| Formula | Case | Theory | Remark | Result |
|---|---|---|---|---|
| NHNH adsorbate on Rh(211) | - | RPBE//rev-vdW-DF2 | the same calculation in rev-vdW-DF2 missed its lab check | adsorption energy (negative if bound) -1.52 eV; formation energy (against NH3(g) and H2(g)) 1.73 eV |
| amorphous In-Ga-Zn oxide (In:Ga:Zn = 3:1:2) | Zn atom (neighbours O at 1.95, 1.96, 2.00 and 2.08 Å; nearest metal Zn at 2.97 Å; 2.32 Å from the defect) at interstitial H (charge +1; as a hydroxyl; nearest metals Zn at 2.3 Å, Zn at 2.3 Å, In at 2.6 Å, In at 2.9 Å and In at 3.0 Å) | HSE06 on r²SCAN geometries | such values missed their lab check; a learned potential made the glass | quadrupole coupling C_Q of ⁶⁷Zn 27.8 MHz; field-gradient asymmetry η 0.20 |
| (Gd, Ti)-codoped Hf0.5Zr0.5O2 in the antipolar Pbca structure (12.5% and 6.25% cation substitution, respectively, with compensating vacancies at 3.12% of O sites) | cell and ions relaxed to zero stress, single Hf13Zr13Gd4Ti2O62 SQS cell | r²SCAN+rVV10 | not checked against measurements | shortest edge of the pseudocubic cell 5.060 Å; middle edge of the pseudocubic cell 5.121 Å; longest edge of the pseudocubic cell 5.254 Å |
| isolated neutral Cl–Pd atom pair | lowest-energy electronic solution found, classical scattering integral over the repulsive part of the pair potential, energy as ECM | scalar-relativistic r²SCAN | not checked against measurements | momentum-transfer cross section (at 100 eV) 3.73 Å²; momentum-transfer cross section (at 300 eV) 2.35 Å²; momentum-transfer cross section (at 1000 eV) 1.27 Å²; momentum-transfer cross section (at 3000 eV) 0.617 Å² |
| wurtzite Al0.75Sc0.25N with Mg on 4.17% of the cation sites and Zr on 4.17% of the cation sites | stress-free, one quasi-random Al32Sc12Zr2Mg2N48 cell | PBEsol | the same calculation in r2SCAN+rVV10 missed its lab check | electromechanical coupling kt² 21.4 % |
| gas-phase reaction WF5(OEt) → WF5 + OEt | - | a collision-limit estimate on PBE0-D3(BJ) | not checked against measurements | log10 of an upper bound on the high-pressure rate constant in s⁻¹ (200 °C) -20.2; log10 of an upper bound on the high-pressure rate constant in s⁻¹ (300 °C) -13.1; log10 of an upper bound on the high-pressure rate constant in s⁻¹ (400 °C) -8.2 |
| gaseous MoCl(NH2)⁻ | sextet, anion of: amidochloromolybdenum | PBE0-D3(BJ)//ωB97X-D3(BJ) | a ground state's spin is unsure | electronic energy of the quartet relative to the sextet 0.42 eV |
| the product complex of the gas-phase protolysis Ta((CH3)3CN)(N(CH3)2)3 + HCl → Ta((CH3)3CN)(N(CH3)2)2Cl + HN(CH3)2 | singlet | r²SCAN-D4//ωB97X-D3(BJ) | not checked against measurements | enthalpy at 298 K relative to the separated reactants -154.3 kJ/mol |
| added Rh atom in hydrogenated amorphous silicon carbide with 42% H (SiC:H) | charge state q = -1, electron chemical potential at midgap, average over the cells' most stable sites | DD-PBE0 on r²SCAN geometries | not checked against measurements; the glass is a bond-switching model | solution energy (against a free Rh atom) -4.04 eV |
| clean (111) facet of Pt | reaction Hf(NMe2)4 → C8H23HfN4* + H* (by C-H scission; Hf(NMe2)4 = tetrakis(dimethylamido)hafnium) at a full inhibitor layer of ethanol (bound by EtOH → C2H5O* + ½ H2; 4.2 per nm²), less one molecule per cell,, 1.67 nm² periodic slab model | r²SCAN+rVV10 | not checked against measurements | reaction energy (from the separated reactants to the adsorbed products) -2.31 eV |
| CH2F2 on the bare p(2×2)-reconstructed Si(100) surface with buckled dimers | adsorbed as the whole molecule, 0.85 per square nanometre | r²SCAN+rVV10 | - | net Bader charge on the adsorbate -0.04 e; vacuum level shift on adsorption -0.38 eV |
| gas-phase dissociative ionization e⁻ + InCl2(NEt2) → InCl(NEt2)⁺ + Cl + 2 e⁻ | - | ωB97M-V//ωB97X-D3(BJ) | not checked against measurements | thermochemical threshold energy at 0 K 10.62 eV |
| near-interface Si dangling bond with three Si neighbours in ZrO2/SiO2/Si(001) | depth 0.7 Å in the Si, lower (001) face against SiO2, interface 4 | HSE06 | one site in one model; one charge is only metastable; this method failed its lab check | transition level above valence band of Si (+1/0) -0.06 eV; transition level below conduction band of Si (+1/0) 1.19 eV; transition level above valence band of amorphous ZrO2 (+1/0) 3.23 eV; transition level below conduction band of amorphous ZrO2 (+1/0) 1.83 eV; transition level above valence band of amorphous SiO2 (+1/0) 3.70 eV; transition level below conduction band of amorphous SiO2 (+1/0) 3.77 eV |
| gas-phase electron-impact dissociative ionization e + GaF2Cl → GaF2⁺ + Cl + 2e | - | CCSD(T)//ωB97X-D3(BJ) | not checked against measurements | thermochemical threshold energy at 0 K 13.40 eV |
| Cl substituting for O in a Ti3AlC(001)/monoclinic HfO2(001)/Ti3AlC(001) stack | 2.2 angstrom from the electrode's outer atomic plane at interface no. 1, bonding partners 2 Hf and 1 Ti, 7.5×10¹³ per square centimetre | r2SCAN | one site in one model; the defect moves or rebonds away from this site; another form of the defect shifts it differently; only its sign was checked against measurements | shift of the electron barrier (positive if the effective work function rises) 0.00 eV |
| interstitial C at a Σ17 61.9° (1 -5 5)/(-7 -1 1) asymmetric GB in bcc Mo | site ranked 61 of 64 by stability with a machine-learned interatomic potential (1 = most stable), 0.71 solute atoms/nm² | r2SCAN | not checked against measurements | segregation energy from its most stable site in bulk Mo (negative if bound) -0.07 eV |